DFT results

formula	case	functional	remark	result
SiClCH3 on Si-terminated TaSi2(10-12)	-	rev-vdW-DF2	this method missed its lab check	ΔEf [CH4(g)/SiH4(g)/HCl(g)/H2(g) reference] -1.22 eV
O-O dimer formed by self-trapped holes (peroxide, defect charge +2) in a-In2O3	at most a few Å from an O site at E_VBM, starting coordination 3 × In (r = 2.03, 2.07, 2.07 Å), μe at the CBM, vs. the perfect film	HISS	a learned potential made the glass; not checked against measurements, and a related check on crystals missed; one site in one model	E^f (q = +2) 3.20 eV